Simulation summary

high quartz (SiO2), ε_biax = +0.8% in the (10-10) plane by PBE -> me* 0.52 m_e [measured: SiO2 (amorphous): electron mass = 0.5 m_e (film, tunnelling effective mass, thermally grown thin oxide, Fowler-Nordheim tunnelling)]
ScAgTi2O6 (space group I-42m) by PBE (remark: doubtful) -> me* 1.48 m_e